- ordered WSe₀.₅Te₁.₅ (P-3m1), substitutional P on the Se site (P_Se), 1 of 8 replaced: HSE (remark: doubtful: it includes the strain energy of another functional's geometry) substitutional energy 1.20 eV
- TaPd₂ (Immm), substitutional Sn on the Ta site (Sn_Ta), 1 of 9 replaced: PET-OMAD-S (machine-learned potential) substitutional energy 0.30 eV
- SnS₂ (I4₁/amd), substitutional Fe on the Sn site (Fe_Sn), 1 of 8 replaced: GGA-PBEsol substitutional energy 0.70 eV
- InAl3B2As6 (P1), Ga substituting for Al (site 2 of 3), 1 in 6: r²SCAN+SOC (remark: doubtful: it includes the strain energy of another functional's geometry) substitutional energy 0.35 eV
- PtB (R-3m), substitutional Cl on the B site (Cl_B), 1 of 14 replaced: GGA-PBEsol substitutional energy 3.71 eV
- cubic perovskite BaNbO₃, substitutional Rb on the Ba site (Rb_Ba), 1 of 8 replaced: SevenNet-0 (machine-learned potential) substitutional energy 1.57 eV
- CdZn₂S₂Te (Imm2), substitutional P on the Te site (P_Te), 1 of 5 replaced: r²SCAN+D4 substitutional energy 0.96 eV
- NbMoS₃Se (P1), substitutional Sb on the Se site (Sb_Se), 1 of 6 replaced: r²SCAN (remark: doubtful: it includes the strain energy of another functional's geometry) substitutional energy 1.75 eV
- Cu2ZnSiSSe3 (Cm), In substituting for Zn, 1 in 4: mBEEF (remark: doubtful: it includes the strain energy of another functional's geometry) substitutional energy 1.35 eV
- Sn₄GeS₄Se (Cm), substitutional Sb on the Sn site (Sb_Sn) (site 1 of 4), 1 of 12 replaced: HSE (remark: doubtful: it includes the strain energy of another functional's geometry) substitutional energy 1.21 eV
- HfSnPtS6 (P3m1), Ge substituting for Sn, 1 in 4: PET-OMAD-S+D3(BJ) (machine-learned potential) (remark: doubtful: it relaxed to a cell whose proportions differ from the given one's by over 8%) substitutional energy 0.55 eV
- PdAl₂ (Fm-3m), substitutional Zr on the Al site (Zr_Al), 1 of 16 replaced: AM05 (remark: doubtful: it includes the strain energy of another functional's geometry) substitutional energy 0.76 eV
- CoSi₄ (I4/mmm), substitutional Zn on the Co site (Zn_Co), 1 of 5 replaced: AM05 (remark: doubtful: it includes the strain energy of another functional's geometry) substitutional energy 3.98 eV
- 2H-NbS₂, substitutional Bi on the S site (Bi_S), 1 of 16 replaced: HSE (remark: doubtful: it includes the strain energy of another functional's geometry) substitutional energy 1.61 eV
- Ta₄CuTe₄Se₄ (I-4m2), substitutional Ru on the Ta site (Ru_Ta), 1 of 8 replaced: GGA-PBEsol substitutional energy 0.46 eV
- CaPtIn₅ (P4/mmm), substitutional Cd on the In site (Cd_In) (11-fold site), 1 of 20 replaced: r²SCAN+SOC (remark: doubtful: it includes the strain energy of another functional's geometry) substitutional energy 0.11 eV
- roquesite (CuInS₂), substitutional Bi on the Cu site (Bi_Cu), 1 of 8 replaced: r²SCAN substitutional energy 2.48 eV
- Si₄C₃Ge (Pmm2), substitutional P on the C site (P_C) (site 2 of 2), 1 of 12 replaced: r²SCAN+rVV10 (remark: doubtful: it includes the strain energy of another functional's geometry) substitutional energy 0.74 eV
- β-TaNO, substitutional Hf on the Ta site (Hf_Ta), 1 of 8 replaced: MS2 (remark: doubtful: it includes the strain energy of another functional's geometry) substitutional energy 0.03 eV
- BeHgS₂ (P-4m2), substitutional Ga on the Be site (Ga_Be), 1 of 8 replaced: r²SCAN+SOC (remark: doubtful: it includes the strain energy of another functional's geometry) substitutional energy 1.76 eV
- LaAu₁₀Ag₂ (P-1), substitutional Cd on the Au site (Cd_Au) (site 5 of 6), 1 of 20 replaced: vdW-DF2 (remark: doubtful: it includes the strain energy of another functional's geometry) substitutional energy -0.36 eV
- Zr₂S (P-3m1), substitutional Te on the S site (Te_S), 1 of 9 replaced: MACE-MPA-0 (machine-learned potential) substitutional energy 2.55 eV
- SrGeO₃ (Pm-3m), substitutional Zr on the Sr site (Zr_Sr), 1 of 8 replaced: GGA-PBEsol substitutional energy 1.00 eV
- famatinite-type Cu₃AsSe₄, substitutional W on the Cu site (W_Cu) (site 2 of 2), 1 of 12 replaced: AM05 (remark: doubtful: it includes the strain energy of another functional's geometry) substitutional energy 1.27 eV
- Mg₄Y₅Ag (P4/mmm), substitutional La on the Y site (La_Y) (site 3 of 3), 1 of 20 replaced: r²SCAN+SOC (remark: doubtful: it includes the strain energy of another functional's geometry) substitutional energy 0.11 eV
- FeIr4Co3 (C2/m), Ni substituting for Ir, 1 in 16: r²SCAN+rVV10 (remark: doubtful: it includes the strain energy of another functional's geometry) substitutional energy -0.33 eV
- CdHgZn₂S₄ (Pm), substitutional Al on the Cd site (Al_Cd), 1 of 4 replaced: GGA-PBEsol substitutional energy -0.32 eV
- Ti₄Co₇Ge₆ (Im-3m), substitutional Ga on the Ti site (Ga_Ti), 1 of 8 replaced: GGA-PBEsol substitutional energy 1.91 eV
- CsCl-type RhIn, substitutional Ge on the In site (Ge_In), 1 of 16 replaced: r²SCAN+rVV10 (remark: doubtful: it includes the strain energy of another functional's geometry) substitutional energy 0.69 eV
- Sc2AlSi2 (P4/mbm), Ge substituting for Al, 1 in 6: MS-B86bl (remark: doubtful: it includes the strain energy of another functional's geometry) substitutional energy 0.86 eV
- HgZnSSe (Cm), substitutional Te on the S site (Te_S) (next to 1 Hg and 3 Zn), 1 of 9 replaced: DFT-LDA (remark: doubtful: it includes the strain energy of another functional's geometry) substitutional energy 0.50 eV
- HfTiIr₄Zn₂ (P4/mmm), substitutional Mn on the Ti site (Mn_Ti), 1 of 4 replaced: r²SCAN substitutional energy 1.66 eV